Simulation summary

TaVW2 (F-43m)
functional: r2SCAN
formation energy: -0.1 eV per atom

Sc6Ru5Ir (Immm)
functional: r2SCAN
formation energy: -0.7 eV per atom